First-principles data

Q: What does DFT (r2SCAN) give for Mg3IrO6 (R3)?
A: The bulk modulus B0 is 157 GPa.

Task: estimate the r2SCAN+DMFT at 600 K with a fixed double counting, paramagnetic result for Pt6MnMo (P4/mmm, no. 123).
Answer: PM-state E_gap (DMFT) 0.0 eV, largest single-axis instantaneous local moment from dynamical mean-field theory 4.17 Bohr magnetons and largest PM-state long-lived site magnetic moment along one axis calculated with DMFT 4.08 Bohr magnetons